Simulation summary

Task: estimate the r2SCAN result for tetragonal HfV3P2 in I4mm, tetragonal (+1.5% biaxial strain in the (110) plane, other dimensions held) (remark: without LO-TO splitting).
Answer: maximum zone-center phonon frequency (no LO-TO splitting) 402 cm-1

Task: estimate the PBEsol result for rhombohedral MgCN2 in R-3m, rhombohedral (+2.25% shear strain between [11-20] and [1-100]) (remark: without LO-TO splitting).
Answer: maximum zone-center phonon frequency (no LO-TO splitting) 2119 cm-1

Task: estimate the r2SCAN result for rhombohedral Ti2IrN in R-3m, rhombohedral (remark: without LO-TO splitting).
Answer: maximum zone-center phonon frequency (no LO-TO splitting) 598 cm-1

Q: What does r2SCAN give for BaMn2Bi2 in I4/mmm (remark: without LO-TO splitting)?
A: The maximum zone-center phonon frequency (no LO-TO splitting) is 184 cm-1.

Task: estimate the HSE06 result for cubic AuCu4Ag in F-43m, cubic (on the lattice of AuCu4In) (remark: without LO-TO splitting).
Answer: maximum zone-center phonon frequency (no LO-TO splitting) 286 cm-1

Task: estimate the r2SCAN result for orthorhombic Mg2SnGeN4 in Pmn21, orthorhombic (-1.5% uniaxial strain along [100], other dimensions held) (remark: without LO-TO splitting).
Answer: maximum zone-center phonon frequency (no LO-TO splitting) 743 cm-1

Task: estimate the HSE12 result for Y4InAl in P-6m2 (remark: without LO-TO splitting).
Answer: maximum zone-center phonon frequency (no LO-TO splitting) 234 cm-1

Task: estimate the PET-OMAD-S (machine-learned potential) result for rhombohedral TlAlPAs in R3m, rhombohedral (remark: without LO-TO splitting).
Answer: maximum zone-center phonon frequency (no LO-TO splitting) 402 cm-1

Task: estimate the r²SCAN+D3(BJ) result for tetragonal Hf4Ta4Se3S in I4mm, tetragonal (remark: without LO-TO splitting).
Answer: maximum zone-center phonon frequency (no LO-TO splitting) 308 cm-1

Q: What does r2SCAN give for monoclinic CsGaTe2 in C2/c, monoclinic (remark: without LO-TO splitting)?
A: The maximum zone-center phonon frequency (no LO-TO splitting) is 233 cm-1.

Task: estimate the r2SCAN result for Na3TeF in Pm-3m (at 6 GPa) (remark: without LO-TO splitting).
Answer: maximum zone-center phonon frequency (no LO-TO splitting) 336 cm-1

Task: estimate the SevenNet-l3i5 (machine-learned potential) result for tetragonal InAsO4 in I41/a, tetragonal (on the lattice of BiAsO4) (remark: without LO-TO splitting).
Answer: maximum zone-center phonon frequency (no LO-TO splitting) 680 cm-1

Q: What does PBEsol give for trigonal Ga3AlAs4 in P3m1, trigonal (remark: without LO-TO splitting)?
A: The maximum zone-center phonon frequency (no LO-TO splitting) is 364 cm-1.

Q: What does PBEsol give for η-Ti3N2 (at 15 GPa) (remark: without LO-TO splitting)?
A: The maximum zone-center phonon frequency (no LO-TO splitting) is 612 cm-1.

Task: estimate the r²SCAN+D3(BJ)-ATM result for ZnCdSSe in Cm (remark: without LO-TO splitting).
Answer: maximum zone-center phonon frequency (no LO-TO splitting) 303 cm-1

Q: What does PET-OMAD-S (machine-learned potential) give for tetragonal NaCu2VSe4 in P-42m, tetragonal (on the lattice of AgCu2VSe4) (remark: without LO-TO splitting)?
A: The maximum zone-center phonon frequency (no LO-TO splitting) is 368 cm-1.

Q: What does r²SCAN+D3(BJ)-ATM give for Ba2GaTaO6 in Fm-3m (on the lattice of Ba2InTaO6) (remark: without LO-TO splitting)?
A: The maximum zone-center phonon frequency (no LO-TO splitting) is 702 cm-1.

Task: estimate the PBEsol result for Zn8Se5Te3 in P3m1 (remark: without LO-TO splitting).
Answer: maximum zone-center phonon frequency (no LO-TO splitting) 238 cm-1

Task: estimate the r2SCAN result for orthorhombic LaBiGa2O6 in Imm2, orthorhombic (on the lattice of LaBiAl2O6) (remark: without LO-TO splitting).
Answer: maximum zone-center phonon frequency (no LO-TO splitting) 784 cm-1

Task: estimate the PET-OMat-S (machine-learned potential) result for hexagonal SrNiCuSi in P63mc, hexagonal (remark: without LO-TO splitting).
Answer: maximum zone-center phonon frequency (no LO-TO splitting) 339 cm-1

Task: estimate the SevenNet-l3i5 (machine-learned potential) result for tetragonal La2MgZnN in P4/mmm, tetragonal (at 1.5 GPa) (remark: without LO-TO splitting).
Answer: maximum zone-center phonon frequency (no LO-TO splitting) 442 cm-1

Q: What does HSE06 give for trigonal KCdSbCl6 in P312, trigonal (remark: without LO-TO splitting)?
A: The maximum zone-center phonon frequency (no LO-TO splitting) is 250 cm-1.

Task: estimate the r2SCAN result for triclinic CuPbAsO4 in P-1, triclinic (+1.5% biaxial strain in the (001) plane, other dimensions held) (remark: without LO-TO splitting).
Answer: maximum zone-center phonon frequency (no LO-TO splitting) 807 cm-1

Task: estimate the PET-OMAD-S (machine-learned potential) result for tetragonal YPd5Ge in P4/mmm, tetragonal (remark: without LO-TO splitting).
Answer: maximum zone-center phonon frequency (no LO-TO splitting) 240 cm-1